Computed values

Q: What does SevenNet-l3i5 (machine-learned potential) give for BaCaRh$_4$In$_2$ (space group P2/m)?
A: The energy of mixing from BaRh2In and CaRh2In in the R-3m structure is 13.97 meV/atom.